According to transition-state theory with Eckart tunneling on ωB97M-V//ωB97X-D3(BJ), the gas-phase formation of W(CH3)3(OH)3 and CH4 from W(CH3)4(OH)2 and H2O by protonolysis (remark: this method missed its lab check on rates) has a log10(k∞/k_coll) at 100 °C of -12.4, a log10(k∞/k_coll) at 200 °C of -10.9, a log10(k∞/k_coll) at 300 °C of -9.9 and a log10(k∞/k_coll) at 400 °C of -9.1.